Simulation summary

At the ωB97M-V//PBE0-D3(BJ) level, the gas-phase reaction [Y(OMe)3]2 → 2 Y(OMe)3 (remark: not checked against measurements) shows a reaction Gibbs free energy at 500 K and 1 bar of 151 kJ mol⁻¹ and a reaction Gibbs free energy at 700 K and 1 bar of 109 kJ mol⁻¹.